Formula  Space group  System  Functional  Remark  Result  measured
GeBi4Te7  P-3m1  +3.6% uniaxial strain along [11-20]  HSE06@PBE  doubtful: the step to a band edge, which was taken from another method's bands, may not hold here  computed band gap 0.47 eV  unstrained GeBi4Te7 (P-3m1): band gap = 0.22 eV (0 K)
trigonal In₃NiCo₂  P-3m1  -  DFT (PBE)  -  electronic density of states near the Fermi level (within about 0.2 eV) 0.504 states/eV per atom; spin polarization ratio near the Fermi energy -8.57 %; largest on-site spin moment 0.851 μB  -
alpha-lithium aluminate  -  -  GW (G₀W₀@PBE)  -  computed min. direct gap 9.019 eV  -
Pt6GeTa  P4/mmm  at 1.5 GPa  DFT (PBEsol)  -  electronic density of states near the Fermi level (within about 0.2 eV) 0.575 states/eV per atom  -